Formula	Case	Functional	Remark	Lower limit of log10 of the uptake rate on TiN(100) over that on SiO2 (250 °C)	Lower limit of log10 of the uptake rate on TiN(100) over that on SiO2 (350 °C)	Upper limit of log10 of the uptake rate on TiN(100) over that on SiO2 (250 °C)	Upper limit of log10 of the uptake rate on TiN(100) over that on SiO2 (350 °C)
uncovered TiN(100) compared with amorphous SiO2 having an OH density of 4.1 nm⁻²	initial uptake of tricarbonyl(trimethylenemethane)ruthenium after the inhibitor hexafluoroacetylacetone (enol) (100 Pa; a full layer wherever it stays), 10 Pa precursor partial pressure	transition-state theory on r2SCAN+rVV10 (no better than guessing on published processes)	this method missed its lab check on sticking probabilities; first steps on ideal surfaces, not a film's selectivity; one patch of a glass that a learned potential made; the limits are for a further step that takes 1 s or no time; the reference surface relaxed to a lower form; the slab has a lower form; this approach missed its lab check on selectivity; uptake on TiN(100) may be too low	-30.4	-25.6	-28.9	-22.3